orthorhombic AgRhSnS4 (space group Imma) by HSE06 => theoretical direct gap E_g^dir 1.92 eV, theoretical SOC-corrected band gap 1.66 eV, theoretical smallest same-k valence-to-conduction gap with SOC 1.92 eV
trigonal SrZnVF6 (space group P312) by HSE06 => theoretical direct gap E_g^dir 2.92 eV
tetragonal MnGaMoO6 (space group P42nm) by r2SCAN+U => theoretical direct gap E_g^dir 0.98 eV
RbHg2UCl6 (space group P-3m1) by r2SCAN+rVV10 => theoretical direct gap E_g^dir 1.69 eV, theoretical SOC-corrected band gap 1.41 eV
monoclinic Sr2NbN3 (space group C2/c) by HSE06 => theoretical direct gap E_g^dir 3.41 eV, theoretical SOC-corrected band gap 3.36 eV
monoclinic Ga2TeS2 (space group Cc) by HSE06 => theoretical direct gap E_g^dir 2.71 eV, theoretical SOC-corrected band gap 2.63 eV, theoretical smallest same-k valence-to-conduction gap with SOC 2.63 eV
monoclinic Co4(C2O4)(PO4)2·2H2O (space group P21/c) by r2SCAN+U+rVV10 => theoretical direct gap E_g^dir 3.19 eV
trigonal BaTiTeO6 (space group P312) by HSE06 => theoretical direct gap E_g^dir 4.16 eV, theoretical SOC-corrected band gap 4.15 eV, theoretical smallest same-k valence-to-conduction gap with SOC 4.15 eV
KTlPbO2 (space group C2/m) by HSE06 => theoretical direct gap E_g^dir 2.13 eV, theoretical SOC-corrected band gap 1.88 eV, theoretical smallest same-k valence-to-conduction gap with SOC 2.10 eV
Ba6Y2Co4O15 (space group P2/c) by HSE06 => theoretical direct gap E_g^dir 3.21 eV
trigonal CdZrBr6 (space group P-31c) by r2SCAN+rVV10 => theoretical direct gap E_g^dir 2.91 eV
triclinic PrMoO4Br (space group P-1) by HSE06 (remark: 4f levels left out) => theoretical direct gap E_g^dir 3.49 eV